DFT results

Q: What does DFT (PBEsol) give for MnCdTe2 in R3m (spins alternating (10-11) planes)?
A: The total magnetic moment per atom is 0.00 μB/atom.

Task: estimate the DFT (PBEsol) result for C1 Cr3 N2 in Immm.
Answer: total magnetic moment per atom 0.71 μB/atom

Q: What does DFT (PBEsol) give for LuCrO3 in Pnma (+3% biaxial strain in the (001) plane, other dimensions held) (remark: not the ground state)?
A: The total magnetic moment per atom is 0.60 μB/atom.

Q: What does BLYP give for CrHI in P63/mmc (on the lattice of VHI)?
A: The total magnetic moment per atom is 1.33 μB/atom.

Q: What does DFT (r2SCAN) give for C2 Fe1 O6 Zn1 in P$\bar{1}$?
A: The total magnetic moment per atom is 0.40 μB/atom.

Task: estimate the DFT (PBE) result for Cr1 Fe1 O3 in R3c ((0001) in-plane biaxial strain of +2%).
Answer: total magnetic moment per atom 0.00 μB/atom

Task: estimate the PBE+U result for Mn2O3 in Ia-3 (+0.75% uniaxial strain along [001]).
Answer: total magnetic moment per atom 1.60 μB/atom

Q: What does rev-vdW-DF2 give for Cr1 Te4 V1 in P2/m ([010], [001] shear strain component = +5.4%)?
A: The total magnetic moment per atom is 0.60 μB/atom.

Task: estimate the DFT (PBEsol) result for GdFe4Al8 in I4/mmm (-2.4% biaxial strain in the (001) plane, other dimensions held).
Answer: total magnetic moment per atom 0.89 μB/atom

Task: estimate the DFT (r2SCAN) result for double perovskite Ba$_2$NiMoO$_6$ in Fm$\bar{3}$m.
Answer: total magnetic moment per atom 0.00 μB/atom

Task: estimate the rev-vdW-DF2 result for Al1 Co1 O6 Y2 in Pmm2 (keeping the Bi$_2$CoAlO$_6$ lattice).
Answer: total magnetic moment per atom 0.39 μB/atom

Task: estimate the DFT (PBEsol) result for Ti1 Zn2 in P6$_3$/mmc.
Answer: total magnetic moment per atom 0.00 μB/atom

Task: estimate the PBE+D3(BJ) result for Cl2 Cu1 in P$\bar{3}$m1.
Answer: total magnetic moment per atom 0.33 μB/atom

Q: What does DFT (LDA) give for VSn2S6 in P-3m1 (+3% uniaxial strain along [0001])?
A: The total magnetic moment per atom is 0.11 μB/atom.

Q: What does PBE+U give for Ag1 Mn6 Na2 O12 in P$\bar{3}$?
A: The total magnetic moment per atom is 1.00 μB/atom.

Q: What does LDA+U give for Cr1 Nb1 O4 in I$\bar{4}$m2 ((110) in-plane biaxial strain of -0.5%)?
A: The total magnetic moment per atom is 0.50 μB/atom.

Task: estimate the DFT (PBE) result for NiCo5Pd2 in P3m1 (+3% biaxial strain in the (0001) plane).
Answer: total magnetic moment per atom 1.24 μB/atom

Task: estimate the DFT (PBE) result for Co2 O6 Pb1 Zr1 in P4/mmm (keeping the BaCo$_2$ZrO$_6$ lattice) (remark: doubtful).
Answer: total magnetic moment per atom 0.04 μB/atom

Task: estimate the DFT (r2SCAN) result for Cr1 Cu1 O4 Si1 in Pnma.
Answer: total magnetic moment per atom 0.43 μB/atom

Task: estimate the DFT (PBE) result for Al6 Cu3 Mn2 Re1 in C2/m (ε = +4.5% along [001], all other strain components zero).
Answer: total magnetic moment per atom 0.46 μB/atom

Task: estimate the DFT (PBEsol) result for Co1 Cu1 Si2 W8 in P422.
Answer: total magnetic moment per atom 0.02 μB/atom

Q: What does DFT (PBE) give for Ni4 Pb1 Si3 V4 in P$\bar{4}$3m?
A: The total magnetic moment per atom is 0.33 μB/atom.

Q: What does DFT (PBEsol) give for Co1 O6 Ta2 in C2/m?
A: The total magnetic moment per atom is 0.33 μB/atom.

Task: estimate the PBE+U result for Bi1 Co2 Na3 O6 in C2/m.
Answer: total magnetic moment per atom 0.50 μB/atom